Computed values

At the LDA level, a neutral W vacancy in TaWS4 (space group P-6m2) (24-atom cell, from the pure elements) (remark: doubtful: it includes the strain energy of another functional's geometry) shows a ΔEf of 6.52 eV.
At the PET-MAD-S 1.6 (machine-learned potential) level, Ti3CN2 (space group I4/mmm) shows an E_form of -1.71 eV per atom.
At the PBEsol level, a substitutional Zr impurity at the Hf site (Zr_{Hf}) in a sheet of ordered Hf0.5Ti0.5Se2 (1 in every 6 substituted) shows a workfunction of 5.29 eV.
At the PBEsol level, the (010) surface of Nb2GeS (space group Imm2) (5.2 Å film) shows a γ_surf of 2.22 J/m^2.